First-principles data

compound & symmetry & theory & result \\
\hline
C$_{10}$H$_{20}$CaN$_2$O$_8$S$_2$ & P$\bar{1}$, no. 2 & r2SCAN+rVV10 shifted to the HSE06 gap & refractive index at 589 nm at 43° to the c axis 1.57; 589 nm refractive index along an indicatrix axis inclined at 37° to a 1.63; n (λ = 589 nm, E at 46° to b) 1.66 \\
Na6TeO6 & R-3 & r2SCAN shifted to the HSE06 gap & ordinary-ray index of refraction at a wavelength of 589 nm 1.67; n$_c$(589 nm) 1.72 \\
ScPSe2S2 & P-1 & r2SCAN+rVV10 shifted to the HSE06 gap & refractive index at 589 nm at 26° to the c axis 2.54; n (λ = 589 nm, E at 19° to b) 2.69; index of refraction at 589 nm approximately perpendicular to the bc-plane 2.91 \\
CsSrCdBr$_5$ & C2/c, no. 15 & r2SCAN+rVV10 shifted to the HSE06 gap & 589 nm refractive index along an indicatrix axis inclined at 10° to a 1.73; index of refraction for b-polarized light (589 nm) 1.75; refractive index (589 nm, nearly ⊥ ab plane) 1.76 \\
Rb$_3$K$_3$Se$_4$S$_2$ & P$\bar{6}$2m, no. 189 & r2SCAN+rVV10 shifted to the HSE06 gap & ordinary-ray index of refraction at a wavelength of 589 nm 1.81; n$_c$(589 nm) 2.16 \\
NaFe$_2$Mo$_3$O$_{12}$ & P$\bar{1}$, no. 2 & r2SCAN+U shifted to the HSE06 gap & n (λ = 589 nm, E at 25° to b) 2.08; refractive index at 589 nm at 39° to the c axis 2.13; 589 nm refractive index along an indicatrix axis inclined at 3° to a 2.16 \\
K$_8$Bi$_2$Te & Immm, no. 71 & r2SCAN+rVV10 shifted to the HSE06 gap & refractive index at 589 nm for light polarized along a 2.96; index of refraction for b-polarized light (589 nm) 2.92; n$_c$(589 nm) 3.14 \\
Sc$_2$I$_2$Cl & C2/m, no. 12 & r2SCAN+rVV10 shifted to the HSE06 gap & refractive index (589 nm, nearly ⊥ ab plane) 1.78; index of refraction for b-polarized light (589 nm) 2.06; 589 nm refractive index along an indicatrix axis inclined at 9° to a 2.27 \\